1. amorphous In-Ga-Zn oxide (In:Ga:Zn = 5:1:6), In atom (bonded to 6 O; 3.86 Å from the defect) at an O vacancy holding two H (charge 0; as two H on metals; the missing O was bonded to 1 In, 1 Ga and 1 Zn; nearest metals Zn at 1.9 Å, Ga at 1.9 Å, In at 2.3 Å, Zn at 3.4 Å and Zn at 3.5 Å): LAK on r²SCAN geometries (remark: such values missed their lab check, which had only other elements; a learned potential made the glass) quadrupole coupling C_Q of ¹¹⁵In -103 MHz